EuTl3 (Pm-3m), (1 0 0) slab, terminated by 2 Tl, with EuTl beneath / r²SCAN / work function 3.8 eV
Cu2O (P21/m), (120) surface, ending in 2 Cu over O / r²SCAN / work function 4.8 eV [observed: Cu2O (cuprite, Pn-3m): work function = 4.84 eV (300 K, approximate value)]